Compound, Case, Theory, Remark, ZPE(TS) − ZPE(IS) [eV], Kinetic prefactor (300 °C) [s⁻¹]
inward F diffusion at Rh(100), "F overlayer of areal density 10.4 nm⁻² (6 atoms per cell), most weakly held atom penetrating from its optimal site on the surface to its optimal site no more than 2.15 Å beneath it, remainder left adsorbed", rev-vdW-DF2, "not checked against measurements; rough, as the saddle is mainly a motion of other atoms; the saddle leads to a state with another adatom moved", 0, 2.2e+12